Simulation summary

SOGGA run on LaB2C (R-3m) finished: formation energy = -0.43 eV per atom
HSE run on LaPt3B (P4mm) finished: elastic constant C33 = 259.7 GPa, elastic constant C44 = 55.24 GPa, Poisson's ratio (Hill average) = 0.335
HSE12+SOC run on (11-20) Ba2PI surface (R-3m), 11.7-Å-thick slab finished: calculated band gap = 1.90 eV
rMGGAC run on Sr2MgBiP (Cmc21) finished: hole mass (harmonic mean over directions) = 0.428 m_e
r²SCAN run on (11-20) RuNi surface (P3m1), 6.6-Å-thick slab finished: mean distance to the nearest neighbour = 2.425 Å, distance between the film's outermost nuclei = 5.185 Å, shortest distance between two atoms = 2.354 Å
GGA-PBEsol run on Cr2Pd2C, (10-11) film, about 7 Å thick (on the ordered crystal's own axes) (remark: doubtful) finished: work function = 4.62 eV
LAK run on InAl3P4 (R3m), neutral In-on-P antisite (site 1 of 4), 32-atom cell (remark: doubtful) finished: net spin moment of the cell = 0.222 μB, largest spin moment on one atom = 0.045 μB
GGA-PBEsol run on GdCuIn (P-62m) finished: formation energy = -0.44 eV per atom
r²SCAN run on (110) Y5Pd4In surface (P4/mmm), 4.9-Å-thick slab finished: calculated band gap = 0.00 eV
MACE-MPA-0+D3(BJ) (machine-learned potential) run on Hf3Ti2Se10 (P-3m1), neutral vacant selenium site (site 1 of 5), supercell size: 45 atoms, reference: pure elements finished: formation energy = 3.18 eV
AM05 run on In6AlP3As4 (Cm), arsenic-site sulfur (site 4 of 4), 1 of 12 replaced (remark: doubtful: it includes the strain energy of another functional's geometry) finished: substitution energy = -1.18 eV
r²SCAN run on AuAg (P-6m2), (11-20) surface, 4.3 Å film finished: density of states within about 0.2 eV of the Fermi level = 0.244 states/eV per atom
GGA-PBEsol run on SnGeTe3 (Ima2), tin-site indium, 1 of 6 replaced finished: lattice constant a = 4.141 Å, lattice constant b = 12.53 Å, lattice constant c = 12.00 Å, mean distance from the doped site to its 6 nearest neighbours = 3.046 Å, change in volume per atom = 0.335 %
GGA-PBEsol run on Ni4Co8PdPt3 (P3m1) finished: density of states within about 0.4 eV of the Fermi level = 1.064 states/eV per atom, spin polarisation near the Fermi level = -57.40 %, shear modulus (Hill average) = 106.5 GPa, Young's modulus (Hill average) = 278.1 GPa, elastic constant C11 = 412.6 GPa, elastic constant C12 = 169.2 GPa
HSEsol run on (100) CuBiSF2 surface (Cmcm), 5.8-Å-thick slab finished: ionization energy = 7.11 eV
r²SCAN+D3(BJ) run on La6Al2O (Fm-3m), neutral vacant lanthanum site, cell size N_atoms = 36 finished: density of states within about 0.4 eV of the Fermi level = 0.963 states/eV per atom